DFT results

ZnInGaO4 [R3m], Li on Ga's site
functional: DD-RSH-CAM
remark: the carriers may be the host's own; a charge may not be stable
highest stable charge: 2 e